compound & functional & d$_{min}$ (film–substrate) [Å] & potential step due to the interface dipole [eV] \\
\hline
film of hexagonal Ta$_{2}$AlC(0001) on orthorhombic Ag$_{2}$BaSnS$_{4}$(010) & r2SCAN+rVV10 & 2.47 & 0.14 \\
I4/mmm WSi2(110) on R3m BaTiO3(11-20) & r2SCAN+rVV10 & 2.03 & 0.69 \\